According to r²SCAN+rVV10, orthorhombic PaTl₃Po₄ (Cmmm, orthorhombic) has a formation energy of -0.4 eV per atom.
At the r²SCAN+U+rVV10 level, rhombohedral Fr₃Mn₂I₈ (R3̄m, rhombohedral) shows a calculated band gap in the presence of spin-orbit coupling of 0.00 eV.
At the r²SCAN shifted to the HSE06 gap level, trigonal RaZnPH (P3m1, trigonal) shows a n∞ of 2.84, a high-frequency dielectric constant ε∞ of 8.09, a n at 589 nm of 3.33, a long-wavelength birefringence of 0.290, an optical anisotropy Δn (589 nm) of 0.542 and a direct optical absorption onset E_onset at 1 μm⁻¹ of 2.30 eV.
At the r²SCAN level, tetragonal Ba₂MgAu₃Ge₄ (P4̄m2, tetragonal) shows a minimum Au–Ge interatomic distance of 2.65 Å, a minimum Mg–Ge interatomic distance of 2.74 Å and a minimum Ba–Ge interatomic distance of 3.49 Å.
At the r²SCAN level, G-phase Zr₆Co₁₆Ge₇ shows a mean atomic volume of 13 A^3/atom.
According to r²SCAN, tetragonal CaRuIrC₂ (I4̄m2, tetragonal) has a minimum Ir–C interatomic distance of 2.08 Å, a minimum Ru–C interatomic distance of 2.08 Å and a minimum Ca–C interatomic distance of 3.12 Å.
According to r²SCAN, monoclinic La₃CoIn (C2/m, monoclinic) has a magnitude of CQ(In) of 90.7 MHz and a max. NQR freq. (In) of 15.1 MHz.
At the r²SCAN level, trigonal K₃AgCd₂F₉ (P3̄m1, trigonal) shows an average Bader volume of K of 21.2 Å^3, an average Bader volume of Ag of 14.5 Å^3, an average Bader volume of Cd of 13.5 Å^3 and an average Bader volume of F of 16.2 Å^3.
At the r²SCAN level, HfTi5C4 (C2/m) shows a calculated VBM–CBM gap of 0.0 eV.
At the r²SCAN level, hexagonal ScMgAu₂Si₂ (P6̄m2, hexagonal) shows a main component Vzz of the EFG tensor at Sc of 0.94 ×10²¹ V/m², an EFG asymmetry parameter η at the Sc site of 0.00, a magnitude of CQ(Sc) of 5.02 MHz, a max. NQR freq. (Sc) of 1.08 MHz, a main component Vzz of the EFG tensor at Mg of 0.62 ×10²¹ V/m² and an EFG asymmetry parameter η at the Mg site of 0.00.
At the HSE level, KYNb6F18 (R3) shows a calculated VBM–CBM gap of 2.2 eV.
According to r²SCAN, Na3Au2Sn4 (C2/m) has an Im ε_inter at ħω = 3 eV of 17 and an Im ε_inter at ħω = 5 eV of 4.3.